DFT results

Nb₂YKO₆ [P4/mmm, No. 123] by MACE-MPA-0 (machine-learned potential) -> lowest zone-center optical phonon frequency (negative if imaginary) -124.5 cm-1
BST50 [Cm, No. 8], -1.5% biaxial strain in the (001) plane by MACE-MPA-0 (machine-learned potential) -> strain-induced change in total energy 2.271 meV atom⁻¹, mean in-plane stress (negative in compression) -1.950 GPa
GeBi2S2Te2 [I-4m2] by DFT (PBEsol) -> crystal density 7.063 g/cm3, average nearest-neighbor distance 2.807 Å, a-axis length 5.913 Å, lattice parameter c 10.89 Å, ⟨d⟩ from the Bi site to its 6 NNs 2.972 Å
VHfCl₈ [P2, No. 3] by PBE+D3(BJ) -> largest atomic spin magnetic moment 1.015 μB
ZnMgAsI [P3m1, No. 156] by DFT (PBEsol) -> Debye temperature from elastic constants 159.2 K
Nb₂HfO₆ [C222, No. 21] by r2SCAN meta-GGA (remark: doubtful: it includes the strain energy of another functional's geometry) -> E_form -2.8 eV atom⁻¹
SbNbC₂ [P6₃mc, No. 186] by PET-MAD-S 1.6 (machine-learned potential) (remark: doubtful: it relaxed to a cell whose proportions differ from the given one's by over 8%) -> C44 13.95 GPa, Poisson's ratio (Voigt–Reuss–Hill average) 0.298, longitudinal sound speed in the polycrystalline material 4.710 km/s, polycrystalline shear wave velocity 2.525 km/s, Debye temperature from elastic constants 318.8 K
antimony triiodide [P6₃, No. 173], -2.4% uniaxial strain along [11-20] by DFT-LDA (remark: doubtful) -> hole effective mass (harmonic mean over directions) 1.908 m_0, strain-induced change in total energy 2.005 meV atom⁻¹, stress along the uniaxial loading direction (positive for tension) -0.702 GPa